DFT results

| Crystal | Space group | System | Functional | Remark | Result |
|---|---|---|---|---|---|
| BiIn2SbO8 | Immm, No. 71 | - | DFT (PBEsol) | - | calculated band gap 0.00 eV |
| Zn3Mg4 | P6/mmm, No. 191 | substitutional Ag impurity at the Mg site (14-fold site), 1 in 24 | hybrid DFT (HSE06) | - | density of states within about 0.4 eV of the Fermi level 0.275 states/eV per atom |
| CdBa | - | thin film exposing the (110) face, about 9 Å thick | DFT (r2SCAN) | - | work function 2.49 eV |
| Al2Mn2V3 | R-3m, No. 166 | - | DFT (PBEsol) | without LO-TO splitting | highest zone-center phonon frequency 389 cm-1 |
| Hg3CdSTe3 | Pmm2, No. 25 | - | SOGGA11 | - | volume 35.9 Å³/atom |
| WRu2Si | P4/mmm | (110) surface, 6.0 Å film | DFT (PBEsol) | - | surface energy 2.84 J/m2 |
| V2ZrHf2Se10 | C2/m, No. 12 | two-dimensional (2D) nanosheet, 1 layer | rVV10 | - | density of states within about 0.2 eV of the Fermi level 0.476 states/eV per atom; spin polarisation near the Fermi level 79.03 %; largest spin moment on one atom 1.255 μB |
| Bi3Sr4LiO12 | Im-3m, No. 229 | - | DFT (PBEsol) | - | volume 14.5 Å³/atom |
| ZrHf5C3N3 | P3m1, No. 156 | neutral Hf vacancy defect (site 1 of 5), 36-atom cell, from the pure elements | DFT (r2SCAN) | - | formation energy 5.58 eV |
| SnAuNiSb (11-20) | P3m1, No. 156 | 4.1 Å film | hybrid DFT (HSE06) | doubtful: it includes the strain energy of another functional's geometry | surface energy 0.75 J/m2 |
| phenacite-type Zn2GeO4 | - | substitutional Sb impurity at the Ge site, 1 in 6 | SevenNet-l3i5 (machine-learned potential) | - | substitution energy 2.09 eV |
| Zn2Cu4Si2S6TeSe | Pm, No. 6 | - | DFT (r2SCAN) | doubtful: it includes the strain energy of another functional's geometry | energy of mixing from Cu2ZnSiS3Te and Cu2ZnSiS3Se in the Cc structure 0.047 meV/atom |
| Co2In3 | P-3m1 | - | DFT (r2SCAN) | - | net magnetic moment 0.44 μB/atom |
| Zn4Cr (110) | I4/m, No. 87 | 12.6 Å film | r2SCAN+rVV10 | doubtful: it includes the strain energy of another functional's geometry | surface energy 1.26 J/m2 |
| Ga4PSb3 | R3m | Sn substituting for Sb (site 2 of 3), 1 in 12 | PET-OMAD-S (machine-learned potential) | - | substitution energy 0.64 eV |
| InLiSi2O6 pyroxene (001) | - | 5.1 Å film | mBEEF | - | calculated band gap 1.77 eV |